{"formula": "TaVO5", "sg": "Pmn2_1, orthorhombic", "xc": "DFT (PBE)", "formation energy [eV per atom]": -2.5}